Calculated properties

We ran HSE06@PBE on an atomically thin sheet of alpha-platinic oxide (P$\bar{3}$m1, #164) (3 layers) and found that its E$_{vac}$ − E$_{VBM}$ is 8.0 eV.

We ran MACE-MPA-0 (machine-learned potential) on magnesium titanium trioxide (MgTiO$_3$) (C2/m, #12) and found that its enthalpy of formation is -3.1 eV/atom. In experiments on MgTiO3 (R-3), the formation enthalpy is -1576.2 kJ/mol, or -3.2672 eV/atom.